Within PBEsol, a (110)-oriented surface of tetragonal Ga$_{2}$NiPt (space group P4/mmm) (8.5 Å slab) (remark: doubtful) is found to have an electronic density of states near the Fermi level (within about 0.2 eV) of 0.498 states/eV per atom. A (10$\bar{1}$0)-oriented surface of NiAs-type nickel(II) telluride (13.8 Å slab) was studied in revPBE, where its electronic density of states near the Fermi level (within about 0.2 eV) equals 0.617 states/eV per atom. rocksalt niobium carbide (space group Fm$\bar{3}$m) was studied in PBE, where its electronic density of states near the Fermi level (within about 0.2 eV) equals 0.371 states/eV per atom and its average band velocity magnitude at E$_{F}$ equals 8.022 10⁵ m/s. TiAl (space group C2/m) was studied in optB86b-vdW, where its electronic density of states near the Fermi level (within about 0.2 eV) equals 0.650 states/eV per atom and its average band velocity magnitude at E$_{F}$ equals 3.318 10⁵ m/s. Within PW91, a (010)-oriented surface of orthorhombic Al$_{2}$Mo (space group Cmmm) (12.1 Å slab) is found to have an electronic density of states near the Fermi level (within about 0.2 eV) of 0.931 states/eV per atom. Within r2SCAN, the (11-20) surface of InAuNiSn (space group P3m1) (6.2 Å film) (remark: doubtful: the k-mesh, or the interpolation on it, may be too coarse) is found to have an electronic density of states near the Fermi level (within about 0.2 eV) of 0.483 states/eV per atom. Within PBE, ZrTiSi4 (space group F222) is found to have an electronic density of states near the Fermi level (within about 0.2 eV) of 0.357 states/eV per atom. A (110)-oriented surface of tetragonal NbTiC$_{2}$ (space group P4/mmm) (11.0 Å slab) was studied in PBEsol, where its electronic density of states near the Fermi level (within about 0.2 eV) equals 0.345 states/eV per atom.